| compound | case | functional | normal stress (at 18% strain) [GPa] |
|---|---|---|---|
| Re substituting for Mo at the Σ3 (111)[1-10] symmetric tilt grain boundary in bcc Mo | one Re atom per 0.17 nm² of boundary, pulled along its normal at 0 K with the lateral lattice held, 30-site bicrystal 4.5 Å across at its narrowest with boundaries 14 Å apart, strain counted from the clean bicrystal's length, tension positive | GGA-PBEsol | 37.7 |